Mn2OF3 in Amm2 / r²SCAN+U / average volume per atom 12.0 Å3/atom
Ca1 O6 Os1 Sr2 in #14 / r2SCAN / ΔH_f -2.51 eV atom⁻¹
matlockite (lead chlorofluoride) in #129 / r2SCAN / ab-plane hole mass 0.83 mₑ / hole effective mass along c 9.7 mₑ
B1 Fe2 Si2 Y1 in #123 / r2SCAN / EFG tensor eigenvalue V_zz for B 1.42 ×10²¹ V/m² / electric field gradient asymmetry η at the boron nucleus 0.00 / B quadrupolar coupling magnitude 1.40 MHz / highest B NQR frequency 0.698 MHz
MOF-76 (C9H3DyO6) / r²SCAN+rVV10 (remark: 4f levels left out) / energy above the convex hull 190 meV per atom / density 1.69 g/cm³
La4 Mg2 Y1 in #166 / r2SCAN / PDOS(E_F) of lanthanum 5d orbitals per eV per atom of La 1.20 / PDOS(E_F) of lanthanum 4f orbitals per eV per atom of La 0.11 / PDOS(E_F) of yttrium 4d orbitals per eV per atom of Y 1.23
CuC3N2H4Cl3 in #2 / r²SCAN+rVV10 / mean Cu Bader volume 11.2 Å^3 / mean C Bader volume 9.8 Å^3 / mean N Bader volume 12.6 Å^3 / mean H Bader volume 3.5 Å^3 / mean Cl Bader volume 27.9 Å^3
Bi2 Hf6 Si1 in #189 / r2SCAN / average volume per atom 21.6 Å3/atom
Ir1 O6 Po1 Rb1 in #149 / r2SCAN / average volume per atom 17.8 Å3/atom
Cd2 O8 Pa1 Pu1 in #65 / r2SCAN / average volume per atom 14.3 Å3/atom
Cu1 Ni1 Zn6 in #139 / r2SCAN / optical absorption per unit volume of a small spherical particle in water between 400 and 700 nm 14 μm²/μm³ / optical absorption per unit volume of a small spherical particle in water between 700 and 1350 nm 4.4 μm²/μm³
Br6 In2 Na1 Y1 in #146 / r²SCAN+rVV10 / nearest-neighbour Y–Br distance 2.77 Å / nearest-neighbour Na–Br distance 2.86 Å / nearest-neighbour In–Br distance 3.30 Å
Al1 Ca1 O1 P1 in #26 / r²SCAN+SOC / hole-band spin splitting 23 meV / magnitude of the conduction-band spin splitting 0.00 meV
Cu4 Ge3 La2 Zn1 in #115 / r2SCAN / nearest-neighbour Cu–Ge distance 2.43 Å / nearest-neighbour Cu–Zn distance 2.47 Å / nearest-neighbour La–Ge distance 3.20 Å
NbCo2B4 in Immm / r2SCAN / PDOS(E_F) of niobium 4d orbitals per eV per atom of Nb 0.35 / PDOS(E_F) of cobalt 3d orbitals per eV per atom of Co 0.52 / PDOS(E_F) of boron 2p orbitals per eV per atom of B 0.062
Ba1 Pd1 Se3 Y1 in #11 / r²SCAN+rVV10 / lightness (L*) 56 / CIELAB a* (+ red, − green) 2 / colour coordinate b* -5 / CIELAB chroma 5